Computed values

crystal & space group & theory & remark & result \\
\hline
Ag$_3$NbSe$_4$ (silver niobium selenide) & P-43m & SCAN & doubtful: it includes the strain energy of another functional's geometry & energy of formation -0.45 eV/atom \\
ordered Sn$_{0.1}$Si$_{0.9}$ & Imm2 & DFT (r2SCAN) & - & volume 21.3 Å³/atom \\
ordered Cd$_{0.5}$Hg$_{0.25}$Zn$_{0.25}$S & P-4m2 & PET-OMAD-S (machine-learned potential) & - & bulk modulus 63 GPa \\
AsTe$_3$ & P4/mmm & DFT-PBEsol & - & volume 28.3 Å³/atom \\